First-principles data

r2SCAN ΔSCF on r2SCAN+rVV10 geometries predicts that fluorinated rutile TiO2(110), with 5.2 terminal F and 5.2 bridging F per nm² (remark: its lab check passed, but had no case like this; one of several forms of this termination; the surface is metastable, as it has a lower form; its calibration, in a metal, may not carry over) has a core-level Ti 2p3/2 binding energy (interior line, about 5 Å deep, from the vacuum level, calibrated to one measured line) of 465.08 eV.
PBEsol ΔSCF on r2SCAN+rVV10 geometries gives a surface Ti atom (bonded to 5 N, and to Cl of the adsorbate; level with the adsorbate-free surface's top heavy atom; one of 4 alike) beside intact adsorbed TiCl4 on bare TiN(100) (coverage 0.86 per nm²) (remark: its lab check passed, but had no case like this; its calibration, in a metal, may not carry over) a core-level Ti 2p3/2 binding energy (from the Fermi level, calibrated to one measured line) of 454.88 eV.
r2SCAN ΔSCF gives a Ti atom (bonded to 1 C at 1.88 Å and 5 N at 2.10 to 2.44 Å; bonded to the added C; 0.3 Å outside the electrode's outer plane) at C on O's site (2.2 Å into the monoclinic HfO2(010) from the electrode's outer plane) in a stack of monoclinic HfO2(010) between TiN(001) electrodes with 3.7 more O per nm² (remark: atoms' shifts narrowly missed their lab check; one small model of the interface) a core-level Ti 2p3/2 binding energy (from the Fermi level, calibrated to one measured line) of 455.29 eV and a core-level Ti 2p binding-energy shift (relative to the mean line inside the electrode without the defect) of 0.33 eV.
PBEsol ΔSCF on r2SCAN+rVV10 geometries gives a surface Ti atom (bonded to H and 8 Si, and to Si of the adsorbate; 0.1 Å above the adsorbate-free surface's top heavy atom) beside intact adsorbed SiH2Cl2 on bare C54-TiSi2(001) (coverage 0.64 per nm²) (remark: its lab check passed, but had no case like this; the thin slab distorts; the surface is metastable, as it has a lower form; its calibration, in a metal, may not carry over; at best metastable, as a reacted form is lower) a core-level Ti 2p3/2 binding energy (from the Fermi level, calibrated to one measured line) of 453.85 eV.